Simulation summary

Calculations on diffusion of Ag along the Σ11 (113)[1-10] symmetric tilt GB in fcc Ir with RPBE (remark: the same calculation in r2SCAN missed its lab check) yield a segregation energy referenced to the solute's lowest-energy site in bulk Ir (negative values favor segregation) of -0.43 eV.